When a single Cu adatom at a densely packed step edge of Ag(100) is calculated with transition-state theory on r²SCAN+rVV10 (remark: this method missed its lab check on barriers), the hop frequency per pathway on the terrace at 25 °C is 16 s⁻¹, the hop frequency per pathway on the terrace at 100 °C is 3000 s⁻¹, the hop frequency per pathway on the terrace at 250 °C is 1.2e+06 s⁻¹ and the hop frequency per pathway on the terrace at 400 °C is 3.4e+07 s⁻¹.

We ran HSE06 on r²SCAN geometries on an O atom (neighbours In at 2.07 Å (which has 5 O), In at 2.12 Å (5 O), In at 2.16 Å (5 O); 2.6 Å from the defect) at an O vacancy (charge +2; the missing O was bonded to 3 In and 1 Zn; nearest metals Zn at 2.3 Å, In at 2.3 Å, In at 2.4 Å, In at 2.7 Å and Zn at 3.1 Å) in amorphous 10:1:1 indium-gallium-zinc oxide (remark: such values missed their lab check; a learned potential made the glass) and found that its NQCC C_Q for ¹⁷O is 4.94 MHz and its quadrupole asymmetry parameter η is 0.28.

We ran r²SCAN with HSE06 band edges on the point defect Mo_i in scandium aluminum nitride (ScAl7N8) (space group Cm, monoclinic) (alloy with an ordered atomic arrangement) (remark: a lower state may be missing; an unsure finite-size correction) and found that its zero-phonon line (ZPL) for hole capture at q = +1 is 2.77 eV, its lattice relaxation energy for hole capture by the +1 charge state is 0.61 eV, its average phonon energy for hole capture in charge state +1 is 79 meV, its lower limit on the Huang–Rhys factor for hole capture by a center of charge +1 is 7.7, its crossing-point barrier for nonradiative multiphonon hole capture by the center in charge state +1 is 1.91 eV and its PL FWHM (300 K, hole capture, initial charge +1) is 0.54 eV.

We ran dielectric-dependent r²SCAN hybrid on r²SCAN geometries on Cr on an interstitial site at the Shockley partial with a 90° angle between Burgers vector and dislocation line in silicon (space group Fd-3m, cubic) (Burgers vector 1/6⟨112⟩, line along ⟨110⟩, glide plane (111), core structure: glide set, with the double-period reconstruction, one defect per 15.4 Å of line) (remark: the same calculation in r2SCAN missed its lab check) and found that its segregation energy to the dislocation for charge state +1, sign chosen so that positive means attraction is 0.45 eV.

We ran optB88-vdW//r²SCAN+rVV10 on the reaction HfCp(NMe2)3 → C11H22HfN3* + H* (by C-H scission; HfCp(NMe2)3 = (cyclopentadienyl)tris(dimethylamido)hafnium) at a full inhibitor layer of butylamine (bound by BuNH2 → C4H10N* + ½ H2; 2.5 per nm²), less one molecule per cell, on clean (0001) surface of ruthenium (1.57 nm² supercell) (remark: not checked against measurements) and found that its adsorbed-product state energy with respect to the isolated reactants is -1.78 eV.

We ran CCSD(T)//ωB97X-D3(BJ) on the Cl-loss channel forming Se(SiH3)⁻ in DEA to gaseous Se(SiH3)Cl (remark: not checked against measurements) and found that its thermochemical onset at 0 K is -0.16 eV.

We ran B2GP-PLYP-D3(BJ)//ωB97X-D3(BJ) on gaseous SnCl3(NHtBu) (name: (tert-butylamido)trichlorotin) (remark: not checked against measurements) and found that its ionization energy without geometry relaxation is 9.37 eV, its vertical first electron affinity is 0.58 eV, its adiabatic electron affinity is 1.90 eV and its anion VDE is 3.28 eV.

When the Cl⁻ + Pt(CO)2⁺ ion-pair channel of gas-phase PtCl(CO)2 under electron impact is calculated with CCSD(T)//ωB97X-D3(BJ) (remark: not checked against measurements), the thermochemical onset at 0 K is 7.51 eV.

We ran r²SCAN on an In atom (bonded to 6 O; 2.58 Å from the defect) at an O vacancy (charge 0; the missing O was bonded to 4 In; nearest metals In at 1.7 Å, In at 1.9 Å, In at 2.1 Å, In at 2.6 Å and Zn at 3.2 Å) in amorphous In-Ga-Zn oxide (In:Ga:Zn = 5:1:3) (remark: not checked against measurements; a learned potential made the glass; it may ionize in a larger cell; with the core hole its sign may differ) and found that its initial-state indium 1s core-electron binding energy minus its mean value in the film without defects is 0.02 eV and its In 1s binding energy shift in the initial-state approximation, relative to the same atom without the defect is -0.22 eV.

We ran LDA on r²SCAN+rVV10 geometries on a shorted capacitor of wurtzite Al0.67Sc0.33N (0001) between Al(111) electrodes (8 cation planes thick, ordered alloy with zigzag chains of the rarer cation, fcc Al strained to fit the film, abrupt single-domain model, with 1/3 O added for each outermost cation at its top interface, at the top electrode) (remark: the same calculation in r2SCAN+rVV10 missed its lab check; an electrode reconstructed; includes any change in the interface's bonding) and found that its change in the interfacial barrier E_C − E_F on ferroelectric switching (P away from minus toward the electrode) is 0.97 eV.

We ran HSE06 on r²SCAN geometries on a Ga atom (bonded to 4 O; to 5 O without the defect; 3.13 Å from the defect) at an O vacancy (charge +2; the missing O was bonded to 1 In, 1 Ga and 2 Zn; nearest metals Zn at 1.8 Å, Zn at 1.8 Å, Ga at 2.7 Å, In at 3.0 Å and Zn at 3.0 Å) in amorphous InGaZnO4 (cooled at 3 K/ps) (remark: such values missed their lab check; a learned potential made the glass; includes a lasting rearrangement of the glass) and found that its nuclear quadrupole coupling constant C_Q of ⁷¹Ga is 20.6 MHz.

We ran rev-vdW-DF2 on H–O bond scission of OH* to H* + O* over W(110) (remark: this method missed its lab check) and found that its forward activation barrier from the adsorbed reactant is 0.54 eV.